compound; symmetry; system; functional; remark; result
bare C54-TiSi2(001); -; "Cl atom (in Cl3Mo; bonded to Mo) of reacted MoCl5 (split into Cl3Mo (on Si and Ti) and 2 × Cl (on Ti)), coverage 0.64 per nm²"; r²SCAN ΔSCF on r²SCAN+rVV10 geometries; "not checked against measurements; the thin slab distorts; the surface is metastable, as it has a lower form; may be in another magnetic state; other products may be lower"; "Cl 2p3/2 BE shift (after adding the work function of the surface without adsorbates, reference: Cl attached to H in HCl vapor) -6.38 eV; Cl 2p3/2 BE shift, initial-state part (adsorbate-free surface WF added, reference: Cl bonded to H in gas-phase HCl) -2.25 eV; electronic relaxation part of the work-function-corrected chlorine 2p3/2 XPS shift vs. Cl attached to H in HCl vapour (Φ of the adsorbate-free surface added) -4.13 eV"
clean (001)-oriented monoclinic HfO2 surface; -; O atom (bonded to O, and to 2 Hf of the surface) of intact adsorbed O3, coverage 0.95 per nm²; r²SCAN+rVV10; "the surface is metastable, as it has a lower form; at best metastable, as a reacted form is lower; a bond of the surface opens"; "oxygen–oxygen bond length 1.51 Å; min. O-Hf bond length (to surface) 2.09 Å; d_max(O–Hf_surf) 2.17 Å; height above the topmost non-hydrogen atom of the adsorbate-free surface 0.1 Å"
InGaZnO4 with an amorphous structure; -; "O vacancy with one H 2.9 Å away (charge 0; as H on metal; the missing O was bonded to 3 In and 1 Ga; the metals nearest to the vacant site are In at 1.8 Å, In at 2.2 Å, Ga at 2.2 Å, In at 3.4 Å and In at 3.6 Å)"; DFT-HSE06; "not checked against measurements; a learned potential made the glass; it may ionize in a larger cell"; relative energy E_rel (zero at the mean of the two neighboring charge states, positive for a never-stable form) 1.75 eV
(110) surface of GaP, otherwise clean; -; "reaction PH3(g) + Cl* → PH2* + HCl(g) (exchange with a surface group; the molecule's H atom bonds to the surface group's Cl atom, and the rest of the molecule stays on the surface) at a surface Ga atom, a neighbouring P bears H, 1.25 nm² cell"; HSE06-D3(BJ)//r²SCAN+rVV10; not checked against measurements; "E(pre-reaction complex) − E(surface) − E(gas-phase reactant) -1.29 eV; reaction energy with reactants and products at infinite separation 0.90 eV; energy of the adsorbed products relative to the separated reactants, prior to desorption 0.42 eV; desorption energy of the gaseous byproduct 0.48 eV"
cubic Cl1 Na1; #225; in tension along [110], other stresses relaxed; RPBE; -; "Cauchy stress at 15% tensile strain 2.98 GPa; Cauchy stress at 15.6% tensile strain 3.05 GPa; Cauchy stress at 16.2% tensile strain 3.10 GPa; Cauchy stress at 16.9% tensile strain 3.16 GPa; Cauchy stress at 17.5% tensile strain 3.21 GPa; Cauchy stress at 18.1% tensile strain 3.26 GPa"
α-cristobalite SiO2(101) with a single-silanol density of 4.9 nm⁻²; -; gain peak (mostly the antisymmetric deformation of CH3 bonded to Mo) in the infrared difference spectrum (after less before, reacting groups only, field normal to the surface, 20 cm-1 line width) of the step O-MoCl4* + AlMe3 → O-MoMeCl3* + AlMe2Cl (earlier: MoCl5 binds at O-H and loses Cl as HCl), 1.6 nm² cell; r²SCAN+rVV10; "not checked against measurements; the product may have lower forms"; IR intensity gain per cell, expressed as a single line of equal peak height 3.5 km/mol
amorphous ZrO2 on amorphous Al2O3; -; "Zr atom (bonded to 6 O at 2.04 to 2.31 Å; 2.5 Å from the defect's centre; 4.1 Å into the amorphous ZrO2 from the interface) at an O vacancy (charge +2; 5.6 Å into the amorphous ZrO2 from the interface) in a stack"; HSE06 ΔSCF; "atoms' shifts narrowly missed their lab check; one small model of the interface; includes a wider rearrangement of the stack"; Zr 3d binding energy shift relative to the average inside the defect-free amorphous ZrO2 0.54 eV
2H-stacked MoTe2 (P63/mmc) in which fluorine substitutes for 2.08% of the tellurium atoms (impurity density 5.4×10²⁰ cm⁻³); -; bulk layered crystal, periodic array of neutral dopants, at the undoped r2SCAN+rVV10 lattice, site symmetry m, no spin-orbit coupling; r²SCAN on r²SCAN+rVV10 geometries; "not checked against measurements; another form is close in energy, and other methods may prefer it"; "fluorine character of the conduction band edge 0.7 %; Ec(minority spin) − Ec(majority spin) -0.001 eV"